orthorhombic Rb3K3OS2 in Fmm2 | r2SCAN+D3(BJ)-ATM | mean electron mass 0.39 m_e
monoclinic KNaYScSe4 in P2/m | rev-vdW-DF2 (remark: doubtful) | mean electron mass 0.64 m_e
monoclinic AlSbF6 in C2/m | DFT (r2SCAN) (remark: doubtful) | mean electron mass 1.09 m_e
monoclinic Ca3Ga2As4 in C2/c | DFT-PBEsol | mean electron mass 0.32 m_e
rhombohedral Sc2ZnSiO6 in R3 | hybrid DFT (HSE06) | mean electron mass 0.53 m_e
orthorhombic AlGaO2Cl2 in Pmm2 | rVV10 | mean electron mass 0.40 m_e
trigonal CsRb2At3 in P-3m1 | DFT (LDA) | mean electron mass 0.25 m_e
monoclinic CaAuO2 in C2/m | DFT (r2SCAN) | mean electron mass 0.40 m_e
monoclinic InSeO3F in P21/m | r2SCAN+rVV10 | mean electron mass 0.60 m_e
rhombohedral RbTlO in R3m | r2SCAN+D3(BJ)-ATM | mean electron mass 0.29 m_e
tetragonal magnesium selenate in I-4 | DFT-PBEsol | mean electron mass 0.71 m_e
orthorhombic BaCaCdSb2 in Cmc21 | DFT (r2SCAN) | mean electron mass 0.29 m_e
rhombohedral RbKBaSrI6 in R3 | DFT (r2SCAN) | mean electron mass 0.36 m_e
trigonal CsKLi2Te2 in P-3m1 | DFT-PBEsol | mean electron mass 0.25 m_e
cubic Li2CuP in F-43m | TASK | mean electron mass 0.59 m_e
orthorhombic MgCdZn3Te5 in Imm2 | DFT-PBEsol | mean electron mass 0.09 m_e
triclinic InGa3Bi4S4 in P1 | r2SCAN+D3(BJ) | mean electron mass 0.34 m_e
tetragonal B2GaAl2N5 in I-4m2 | DFT (r2SCAN) | mean electron mass 0.51 m_e
PbSi6C7 in R3m | DFT (r2SCAN) | mean electron mass 0.38 m_e
orthorhombic Sr2OIBr in Ima2 | r2SCAN+D3(BJ) | mean electron mass 0.34 m_e
orthorhombic Pb2Sn2S3Te in Amm2 | DFT (LDA) (remark: doubtful: the gap is so narrow that the bands may be inverted) | mean electron mass 0.31 m_e
InGa5P6 in P3m1 | DFT-PBEsol | mean electron mass 0.18 m_e
KNaTa2O6 in Fm-3m | LMBJ (remark: doubtful) | mean electron mass 0.54 m_e
YInSSe in R3m | DFT (r2SCAN) (remark: doubtful) | mean electron mass 0.90 m_e
Ba2AlTaO6 in Fm-3m | r2SCAN+D3(BJ)-ATM | mean electron mass 0.92 m_e
tetragonal In5GaP6 in P-4m2 | DFT (r2SCAN) | mean electron mass 0.08 m_e
ScSb3Se3Te3 in Pm | r2SCAN+rVV10 | mean electron mass 0.30 m_e
BaInSb in P3m1 | hybrid DFT (HSE06) | mean electron mass 0.30 m_e
BaSrMg2SeS3 in Pmm2 | DFT (LDA) | mean electron mass 0.45 m_e
tetragonal YSc2In2N5 in I4/mmm | DFT (r2SCAN) | mean electron mass 0.38 m_e
monoclinic Ag2B2TeSe3 in C2 | DFT (r2SCAN) | mean electron mass 0.27 m_e
CdZn4S3Te2 in Imm2 | vdW-DF-C09 | mean electron mass 0.11 m_e